dissociation of adsorbed CH3CH2I into adsorbed CH2CH2I and H on O-precovered Mo(110) (10.7 O atoms per nm²), cell cross-section 1.12 nm^2
functional: harmonic transition-state theory on rev-vdW-DF2
remark: this method missed its lab check on clean surfaces' barriers; the layer has a lower arrangement that the search missed; the barrier may be too high, as the path starts above the reactants' lowest state; the layer rearranges into a higher form than its reference, and a lower one may exist; further bonds break past the saddle
log10(k_f/s⁻¹) at 200 °C: 0.6
log10(k_f/s⁻¹) at 300 °C: 2.6
log10(k_f/s⁻¹) at 400 °C: 3.9

SiH3CH3* dissociation into SiH2CH3* and H* on Si-terminated NbSi2(10-12) with 6.5 preadsorbed Br atoms per nm², cell cross-section 1.53 nm^2
functional: harmonic transition-state theory on r²SCAN+rVV10//rev-vdW-DF2
remark: the same calculation in rev-vdW-DF2 missed its lab check on clean surfaces' barriers; the surface itself rearranges; an adsorbed state may be short-lived
log10(k_f/s⁻¹) at 200 °C: 3.6
log10(k_f/s⁻¹) at 300 °C: 4.9
log10(k_f/s⁻¹) at 400 °C: 5.8

reaction Rh(cyclo[CH2CH2CHCHCH2CHCHCH])(acac)* → Rh(acac)* + cyclo[CH2CH2CHCHCH2CHCHCH]* on Rh(211), acac: acetylacetonate
functional: harmonic transition-state theory on rev-vdW-DF2
remark: this method missed its lab check on barriers; an adsorbate's ring lies on the surface, and has nearly left its metal
log10(k_f/s⁻¹) at 200 °C: 7.5
log10(k_f/s⁻¹) at 300 °C: 8.4
log10(k_f/s⁻¹) at 400 °C: 9.1

reaction RuCp2* → Ru(Cp)* + (Cp)* on Al-terminated RuAl(100) precovered with 2.5 (Cp) per nm², cell cross-section 1.61 nm^2
functional: harmonic transition-state theory on optB88-vdW//rev-vdW-DF2
remark: the same calculation in rev-vdW-DF2 missed its lab check on clean surfaces' barriers; only an estimate, as no saddle converged; may be too fast, as any rise to the separated fragments isn't counted
log10(k_f/s⁻¹) at 200 °C: -15.6
log10(k_f/s⁻¹) at 300 °C: -10.8
log10(k_f/s⁻¹) at 400 °C: -7.4
log10 of the unblocked reaction probability per gas-surface encounter at 300 °C (no blocking by the layer): -20.3

conversion of surface-bound cyclo[CH(O)CH2CH2CHCHCH2CH2CH] to cyclo[CCH(O)CH2CH2CHCHCH2CH2] by O adatoms, with OH* as co-product, on Ir(100)
functional: harmonic transition-state theory on RPBE//rev-vdW-DF2
log10 k_fwd (s⁻¹ per site, unit coverages) at 200 °C: 6.6
log10 k_fwd (s⁻¹ per site, unit coverages) at 300 °C: 7.7
log10 k_fwd (s⁻¹ per site, unit coverages) at 400 °C: 8.5
common logarithm of the rate constant of the back reaction in s⁻¹ per site, at 300 °C and unit coverages: 0.2

the reaction Al(CH3CH(CH2)CH3)2(Me-amd)* → Al(CH3CH(CH2)CH3)2* + Me-amd* on Al-terminated NiAl(100), Me-amd: N,N'-dimethylacetamidinate
functional: harmonic transition-state theory on rev-vdW-DF2
remark: this method missed its lab check on barriers
log10(k_f/s⁻¹) at 200 °C: 8.4
log10(k_f/s⁻¹) at 300 °C: 9.4
log10(k_f/s⁻¹) at 400 °C: 10.1
common logarithm of the rate constant of the back reaction in s⁻¹ per site, at 300 °C and unit coverages: 5.7
log10 of the reaction probability per incident gas molecule at 300 °C: 0.0

the reaction SiHCl3* → SiCl3* + H* on Si-terminated TaSi2(10-12) precovered with 7.9 Cl per nm², 1.53 nm² cell
functional: harmonic transition-state theory on optB88-vdW//rev-vdW-DF2
remark: the same calculation in rev-vdW-DF2 missed its lab check on clean surfaces' barriers; the surface itself rearranges; the layer rearranges into a lower form than its reference; counts from the reactant's rearranged layer; the top may be too high, as its layer is in a higher form than the reactant's; may include a further rebuilding of the surface; may be too fast, as any rise to the separated fragments isn't counted
log10(k_f/s⁻¹) at 200 °C: -3.1
log10(k_f/s⁻¹) at 300 °C: -0.5
log10(k_f/s⁻¹) at 400 °C: 1.4

reaction ZrCp2Cl2* → ZrCp2Cl* + Cl* on Al-terminated D023-ZrAl3(110)
functional: harmonic transition-state theory on optB88-vdW//rev-vdW-DF2
remark: the same calculation in rev-vdW-DF2 missed its lab check on barriers; the barrier may be too low, as DFT didn't follow the whole path
log10(k_f/s⁻¹) at 200 °C: 7.3
log10(k_f/s⁻¹) at 300 °C: 8.1
log10(k_f/s⁻¹) at 400 °C: 8.6
common logarithm of the rate constant of the back reaction in s⁻¹ per site, at 300 °C and unit coverages: 3.7
log10 of the reaction probability per incident gas molecule at 300 °C: -0.4